Crystal & System & Functional & Remark & Frozen-atom removal energy (to take neutral HfCl4 far away with every atom frozen) [eV] \\
\hline
amorphous HfO$_{2}$ loaded with 7.5 nm⁻² HCl, starting from the bare surface & recoil ejection of HfCl4 from the surface, collective kick of the HfCl$_{4}$ unit (shared ligands in) along the surface normal, outward, 2 Hf–Cl and 2 Cl–Hf bonds to the surface, Hf at −2.09 Å relative to the highest atom, 1.19 nm² cell, 0 K & RPBE on r2SCAN geometries & not checked against measurements; a learned potential made the glass & 2.97 \\